Formula	Space group	Case	Theory	Valence band maximum below the vacuum level [eV]
Sc2InN3	C2/c	(010) surface, 9.6 Å film	r2SCAN	4.4
orthorhombic ZrSnS4(110)	#74	slab thickness = 7.7 Å	r2SCAN	6.4
KSnH	Ama2	(100) surface, 11.7 Å film	TASK	2.6
tetragonal Cs2NbSeCl5(100)	#107	slab thickness = 14.6 Å	GAM	6.3
hexagonal K4MgCdSn2(11-20)	#187	slab thickness = 7.8 Å	HSE12s	2.7
Cs2PtF6	P-3m1	(10-10) surface, 10.7 Å film	r2SCAN	5.8
orthorhombic BaNiO2(100)	#63	slab thickness = 5.6 Å	r2SCAN+rVV10	2.5
rhombohedral Cs4HgP2(11-20)	#166	slab thickness = 15.3 Å	HSE06	2.5